First-principles data

HfCl4 adsorbed on a full inhibitor layer of butanal (bound by butanal → C4H7O* + ½ H2; 6.1 per nm²), less one molecule per cell, on bare Co(0001) slab (cell footprint 1.47 nm²) was studied in rev-vdW-DF2//r2SCAN+rVV10 (remark: not checked against measurements; the reference layer relaxed to a lower form), where its energy change on adsorption of the intact molecule (negative if bound) equals -0.16 eV.

a single hafnium solute atom on a substitutional site 3.7 Å below the (100) surface of rhodium was studied in RPBE on rescaled rev-vdW-DF2 geometries (remark: the same calculation in rev-vdW-DF2 missed its lab check on pure metals), where its E$_{sub}$ (Hf replacing Rh, solid Hf and Rh as references) equals -2.25 eV.

Within transition-state theory on ωB97M-V//r2SCAN+rVV10, the reaction O-H* + Ta(NMe2)5 → O-Ta(NMe2)4* + HNMe2 (Ta(NMe2)5 = pentakis(dimethylamido)tantalum) on amorphous HfO$_{2}$ with 6.7×10¹⁴ OH/cm² (A = 1.19 nm², P = 10 Pa) (remark: r2SCAN+rVV10 missed its lab check on sticking probabilities; a lower, reacted state exists; an upper limit; no saddle was found; one patch of a glass that a learned potential made) is found to have a log10(net TOF / s⁻¹) at 150 °C, without competing reactions of 4.1, a log10(net TOF / s⁻¹) at 250 °C, without competing reactions of 4.1, a log10(net TOF / s⁻¹) at 350 °C, without competing reactions of 4.0 and a log10(net TOF / s⁻¹) at 450 °C, without competing reactions of 4.0.

Within r2SCAN+rVV10, the reaction Ta-O + H2O → Ta-OH + H-O of one molecule with one Ta-O bond in amorphous Ta$_{2}$O$_{5}$ network (in the reaction product formed at one typical 2.07 Å bond, where the attacked Ta had 6 O ligands and the departing O bound 3 Ta at 106° and 106° to that bond) (remark: a learned potential made the glass; other bonds change too; the attacked bond doesn't fully break) is found to have a Ta(attacked)–O(leaving) distance of 2.22 Å, a Ta(attacked)–O(molecule) distance of 2.12 Å, a d(O_molecule–H_transferred) of 3.61 Å and a separation between the departing oxygen and the hydrogen being transferred of 0.98 Å.

an antiparallel bilayer of SnS2 on ZrS2 midway between AbC AcB and AbC BaC stacking (stacking listed bottom to top, anions in uppercase, layers strained to a common in-plane lattice constant) was studied in HSE06-D3(BJ) on r2SCAN+rVV10 geometries (remark: not checked against measurements), where its electrostatic potential step Δφ across the slab (vacuum above minus below) equals 9.5 mV.

A surface Si atom (bonded to 3 O, and to O of the adsorbate; 3.4 Å below the adsorbate-free surface's top heavy atom) beside reacted MeCHO (inserted into a surface Si-O bond) on amorphous SiO$_{2}$ with 4.1 F atoms/nm² (adsorbate coverage of 0.69 per nm²) was studied in r2SCAN+rVV10 (remark: one small patch, and a learned potential made the glass; the surface is metastable, as it has a lower form; other products may be lower), where its shortest Si-O bond distance equals 1.62 Å, its length of the longest silicon–oxygen bond equals 1.63 Å and its surface–adsorbate Si–O bond length equals 1.62 Å.

A surface Si atom (bonded to 3 N, and to N of the adsorbate; 1.3 Å below the adsorbate-free surface's top heavy atom) beside intact adsorbed Hf(NMe2)4 on NH$_{2}$/NH-terminated a-Si$_{3}$N$_{4}$ (4.3 NH$_{2}$ nm⁻², 4.3 NH nm⁻²) (adsorbate coverage of 0.86 per nm²) was studied in r2SCAN ΔSCF on r2SCAN+rVV10 geometries (remark: its lab check passed, but had no case like this; one small patch, and a learned potential made the glass; the surface is metastable, as it has a lower form; a bond of the surface opens), where its Si 2p3/2 core-electron binding energy (CEBE) from the adsorbate-free substrate's vacuum level on a scale anchored to one measured line equals 106.04 eV, its Si 2p3/2 chemical shift referenced to the substrate's own Si 2p3/2 line equals 0.80 eV, its initial-state term of ΔE$_{B}$(Si 2p3/2) relative to the substrate line equals 0.74 eV and its Si 2p3/2 core-level shift from the substrate line (final-state part only) equals 0.06 eV.

the decomposition of adsorbed SiH$_{2}$N(C(CH$_{3}$)(NCH$_{3}$))(CH$_{3}$) to adsorbed N,N'-dimethylacetamidinate and adsorbed SiH$_{2}$ over Ru(10$\bar{1}$1) (Me-amd: N,N'-dimethylacetamidinate) was studied in rev-vdW-DF2, where its nitrogen-silicon distance in the activated complex (bond being broken) equals 2.62 Å, its ν‡ (magnitude of the imaginary frequency, fixed slab) equals 173 1/cm, its net Bader charge on the adsorbate in the activated complex equals -0.28 e and its ZPE correction to the forward barrier equals -0.04 eV.

Within r²SCAN, the C11b MoSi$_{2}$ (112)[1$\bar{1}$0] symmetric tilt GB with Mn on Mo sites (with 2.44 solute atoms per square nanometre) is found to have a nearest-neighbour Mn–Si spacing (minimum) of 2.38 Å, a net atomic charge of the Mn solute from Bader analysis of 0.20 e and an expansion normal to the boundary relative to the clean boundary of -0.03 Å.

Within transition-state theory on rev-vdW-DF2//r2SCAN+rVV10, the etch step (*Si)2(*SiH)Si(NH2) + HF(g) → (*Si)2SiF(NH2) + *SiH2 (HF breaking the Si-Si dimer bond) on (2×1)-reconstructed Si(100) surface with each dimer atom capped by a single H (computational cell spanning 1.18 nm² in the surface plane) (remark: r2SCAN+rVV10 missed its lab check on barriers) is found to have a log10 of the forward rate per vacant site (s⁻¹) from the gas at a reactant partial pressure of 1 Torr and 25 °C of -12.2, a log10 of the forward rate per vacant site (s⁻¹) from the gas at a reactant partial pressure of 1 Torr and 250 °C of -5.7, a log10 of the forward rate per vacant site (s⁻¹) from the gas at a reactant partial pressure of 1 Torr and 600 °C of -2.1, a decadic logarithm of the barrier-crossing rate constant in s⁻¹ from the adsorbed state at 25 °C of -10.2, a decadic logarithm of the barrier-crossing rate constant in s⁻¹ from the adsorbed state at 250 °C of -0.1 and a decadic logarithm of the barrier-crossing rate constant in s⁻¹ from the adsorbed state at 600 °C of 5.4.

CHNH* → HCN* + H* on W(110) was studied in rev-vdW-DF2 (remark: this method missed its lab check), where its E$_{TS}$ − E$_{IS}$, with the adsorbed reactant as initial state equals 1.00 eV.

the gas-phase protolysis WOF4 + CH3OH → WO(CH3O)F3 + HF was studied in PBE0-D3(BJ)//ωB97X-D3(BJ) (remark: the same calculation in ωB97M-V missed its lab check on transition metals' reaction enthalpies), where its enthalpy of reaction at 298 K equals -0.7 kJ mol⁻¹.

Within LAK with a full core hole on r2SCAN geometries, the O atom (of those within 4 Å) whose 1s level changes most at an O vacancy (charge +2) in amorphous InGaZnO4 of low density (5.24 g/cm³) (remark: such values missed their lab check; a learned potential made the glass; most sites include a lasting rearrangement of the glass) is found to have a max E$_{centroid}$ across 16 sites for O K-edge XAS (528–548 eV, 1 eV broadening, calibrated on the measured ZnO peak) of 538.87 eV, a 1σ scatter in the centre of gravity of the oxygen K-edge absorption among 16 sites of 0.21 eV, a shift in the O K-edge absorption threshold from that of the same atom with no defect, average of 16 sites of -0.22 eV, a shift of the O K-edge absorption threshold with respect to the same atom in the absence of the defect, minimum across 16 sites of -1.58 eV, a displacement of the oxygen K-edge absorption threshold energy from the same atom's defect-free value, maximum over 16 sites of 0.30 eV and a 1σ width of the distribution of O K-edge absorption onset shifts over 16 sites of 0.47 eV.

Within ωB97M-V/SMD//B3LYP-D4, the first intermediate for Ge-Si bond breaking with aqueous HF$_{2}$⁻ as the etching species (SiGe represented by the Ge(SiH$_{3}$)(OH)$_{2}$-SiH$_{3}$ cluster) (3 further explicit waters, etchant at 1 mol/L, associative path; at this point: adduct) is found to have a Wiberg bond index (WBI) for the Ge-Si bond to the departing group of 0.94, an IAO partial charge of the central Ge of 0.86 e, a leaving-silicon IAO charge of 0.43 e and a Wiberg bond order of the new Ge–F bond of 0.23.

the CsCl-type NiAl(110)/12.1 N atoms per nm²/CsCl-type NiAl(110) junction (listed in order from bottom to top, close-packed rows aligned in plane) was studied in PBEsol + Landauer transport (remark: the same calculation in r2SCAN missed its lab check on sharp joins of pure metals; an idealized interface; its magnetic state is unsure; a lower structure may exist), where its specific resistance (resistance × area) equals 3.06 fΩ m², its mean reflection coefficient for electrons equals 75.9 % and its area-normalised Landauer conductance, G/A equals 0.2482 ×10¹⁵ S/m².

Within RPBE-D3//r2SCAN+rVV10, atomic Cl adsorbed on hydroxylated hexagonal La2O3(0001), with 10.0 OH per nm² (coverage 0.83 per nm²) (remark: not checked against measurements; one of several forms of this termination; the surface is metastable, as it has a lower form) is found to have a ΔE$_{ads}$ (negative means binding) of -2.08 eV and an adsorption energy referenced to half a gas-phase Cl$_{2}$ molecule of -0.79 eV.

the gas-phase oxidative addition Ir(C2H4)Cp + Si2H6 → Ir(C2H4)(SiH3)2Cp was studied in PBE0-D3(BJ)//ωB97X-D3(BJ) (remark: the same calculation in ωB97M-V missed its lab check on transition metals' reaction enthalpies), where its enthalpy of reaction at 298 K equals -289.1 kJ mol⁻¹.

Within HSE06 on r2SCAN+rVV10 geometries, Pca21-phase HfO$_{2}$ doped with 6.25% Al and 3.12% Ti (cation-site basis) and containing 1.56% compensating O vacancies (O-site basis) (zero stress, one Hf$_{29}$Al$_{2}$TiO$_{63}$ SQS supercell, best unconstrained minimum-energy path found for switching 32 f.u.) (remark: not checked against measurements; the saddle is unconfirmed) is found to have a ΔE$_{sw}$ (switching barrier) of 29.6 meV per formula unit.

the gas-phase reaction Ga(OEt)3 + HF → GaF(OEt)2 + EtOH was studied in CCSD(T)//PBE0-D3(BJ) (remark: not checked against measurements), where its reaction enthalpy at 298 K equals -16.8 kJ mol⁻¹.

An O atom (bonded to 2 In and 2 Ga; 3.28 Å from the defect) at an O vacancy holding one H (charge +1; as H on metal; the missing O was bonded to 1 In and 3 Ga; nearest metals Ga at 2.0 Å, In at 2.3 Å, Ga at 2.4 Å, Ga at 2.9 Å and In at 3.6 Å) in a-InGaO (In:Ga = 1:5) was studied in r²SCAN (remark: not checked against measurements; a learned potential made the glass; without the cell's charged background, about 0.2 eV higher per unit of positive charge; with the core hole its sign may differ), where its initial-state O 1s core-level binding energy shift relative to the O average in the defect-free film equals 0.33 eV and its O 1s BE shift (initial state only, same atom, defective minus pristine) equals 0.15 eV.

A Zn atom (bonded to 4 O; 3.10 Å from the defect) at an O vacancy (charge 0; the missing O was bonded to 1 Ga and 2 Zn; nearest metals Zn at 1.3 Å, Ga at 1.8 Å, Zn at 2.8 Å, Ga at 3.0 Å and Zn at 3.1 Å) in a-GaZnO (Ga:Zn = 2:1) was studied in r²SCAN (remark: not checked against measurements; a learned potential made the glass; includes a lasting rearrangement of the glass; with the core hole its sign may differ), where its initial-state Zn 1s core-level binding energy shift relative to the Zn average in the defect-free film equals 0.45 eV and its Zn 1s BE shift (initial state only, same atom, defective minus pristine) equals -0.01 eV.

the surface formed by adsorbing HF on bare AlN(10$\bar{1}$0) at an areal density of 4.3 nm⁻² (simulation cell with a 0.93 nm² cross-section parallel to the surface) was studied in r2SCAN+rVV10, where its Q$_{Bader}$ (mean) of added F bound to 1 Al equals -0.89 e and its mean F-Al bond length for added F bonded to 1 Al equals 1.670 Å.

Mg-doped, O-deficient tetragonal HfO$_{2}$ (P42/nmc) with Mg on 3.12% of cation sites and compensating vacancies on 1.56% of O sites (in-plane cell vectors of the polar phase's (111) plane scaled by +2% biaxial strain, own orientation of lowest energy, one special quasi-random Hf$_{31}$MgO$_{63}$ cell) was studied in LDA (remark: the same calculation in r2SCAN+rVV10 missed its lab check; the tetragonal cell is distorted, and is tetragonal only on average), where its total energy difference with respect to the Pca2_1 ferroelectric film equals 24.0 meV per formula unit.

Within RPBE//r2SCAN+rVV10, the reaction 1/2 Br2(g) → Br(surface) on originally adsorbate-free NiSi(010) (space group setting Pnma, shortest cell edge b) after an uptake of 10.6 Br atoms/nm² (simulation cell with a 1.13 nm² cross-section parallel to the surface) (remark: not checked against measurements; a rebuilt layer, which a real surface needn't reach; the starting surface has a lower form) is found to have a coverage-averaged reaction energy, 0 → this coverage of -1.07 eV and a mean energy change of the reaction on going from 7.1 nm⁻² to this coverage of -0.87 eV.